DFT results

PET-OMat-S (machine-learned potential) gives Be2ZnHgS4 [P-42m] a G_VRH of 35.58 GPa, a Hill Young's modulus EH of 92.05 GPa, a C11 of 104.6 GPa, a C12 of 54.17 GPa, a C13 of 59.42 GPa and a C33 of 114.9 GPa.